Calculated properties

* ordered CaZr0.5Ti0.5O3 (P21/c, no. 14), electron transport: r²SCAN with spin–orbit coupling Seebeck coefficient at 600 K and a carrier concentration of 1e+18 cm⁻³ -746 μV K⁻¹, Seebeck coefficient at 600 K and a carrier concentration of 1e+19 cm⁻³ -548 μV K⁻¹, Seebeck coefficient at 600 K and a carrier concentration of 1e+20 cm⁻³ -354 μV K⁻¹, Seebeck coefficient at 600 K and a carrier concentration of 1e+21 cm⁻³ -172 μV K⁻¹
* CsTl2AgCl4 (Cmcm): r²SCAN+rVV10 (remark: has imaginary modes) maximum imaginary frequency in the phonon spectrum (given as negative) -39 cm-1, max. phonon frequency 224 cm-1, highest zone-center longitudinal optical phonon frequency 224 cm-1